First-principles data

In5Ga3Se8 in P3m1 by LDA → volume per atom 26.4 Å³ per atom
Co4GeSi in P-6m2 by PBE → volume per atom 11.1 Å³ per atom
ZrNbF6 in Fm-3m by PBE → volume per atom 18.3 Å³ per atom
TiWO5 in I4mm, at 10 GPa by PET-OMat-S (machine-learned potential) → volume per atom 16.5 Å³ per atom